LaZnAsSe (R-3m) by r2SCAN+rVV10 => average Bader volume of La 22.2 Å3, average Bader volume of Zn 15.8 Å3, average Bader volume of As 29.5 Å3, average Bader volume of Se 38.4 Å3
NiAuSn (F-43m) by DFT-r2SCAN => average Bader volume of Ni 12.5 Å3, average Bader volume of Au 22.5 Å3, average Bader volume of Sn 19.2 Å3
CaY5Ag6 (Cmmm) by DFT-r2SCAN => average Bader volume of Ca 14.6 Å3, average Bader volume of Y 17.3 Å3, average Bader volume of Ag 31.0 Å3
MgCd7O8 (P3m1) by DFT-r2SCAN => average Bader volume of Mg 5.3 Å3, average Bader volume of Cd 17.4 Å3, average Bader volume of O 15.4 Å3
AgZnBr3 (C2/m) by r2SCAN+rVV10 => average Bader volume of Ag 21.9 Å3, average Bader volume of Zn 13.7 Å3, average Bader volume of Br 34.0 Å3
Na3TlCl6 (P-31c) by r2SCAN+rVV10 => average Bader volume of Na 9.3 Å3, average Bader volume of Tl 17.5 Å3, average Bader volume of Cl 34.1 Å3
Sc4RhCu2Ag (R-3m) by DFT-r2SCAN => average Bader volume of Sc 11.3 Å3, average Bader volume of Rh 27.2 Å3, average Bader volume of Cu 21.2 Å3, average Bader volume of Ag 26.1 Å3
BaSrPtAg (F-43m) by DFT-r2SCAN => average Bader volume of Ba 26.1 Å3, average Bader volume of Sr 20.0 Å3, average Bader volume of Pt 36.8 Å3, average Bader volume of Ag 31.0 Å3
LaGaAl2 (Amm2) by DFT-r2SCAN => average Bader volume of La 24.0 Å3, average Bader volume of Ga 24.1 Å3, average Bader volume of Al 20.2 Å3
CeEuCuTeSe2 (Cmcm) by r2SCAN+rVV10 => average Bader volume of Ce 21.2 Å3, average Bader volume of Eu 21.6 Å3, average Bader volume of Cu 15.2 Å3, average Bader volume of Te 38.8 Å3, average Bader volume of Se 34.3 Å3
Ti4CNS2 (P-3m1) by DFT-r2SCAN => average Bader volume of Ti 8.7 Å3, average Bader volume of C 13.4 Å3, average Bader volume of N 11.9 Å3, average Bader volume of S 19.1 Å3
Na2LaYS4 (P2/m) by DFT-r2SCAN => average Bader volume of Na 9.6 Å3, average Bader volume of La 20.7 Å3, average Bader volume of Y 14.7 Å3, average Bader volume of S 34.6 Å3